Crystal, Symmetry, Case, Functional, Remark, Nearest-neighbor In–P distance (4 P atoms) [angstrom], k_stretch(In–P) for the 4 nearest P atoms [eV/Å²]
zinc-blende boron phosphide, F-43m, "substitutional In on the B site (In_B), charge state q = 0", DFT (PBEsol), "from a small supercell, whose images affect the defect strongly", 2.31, 14.0